| formula | theory | shortest Al-Al distance [Å] |
|---|---|---|
| fcc Al bicrystal boundary of Σ3 asymmetric tilt type, (11-1)∥(-1-15), tilt axis [1-10] | r2SCAN meta-GGA | 2.70 |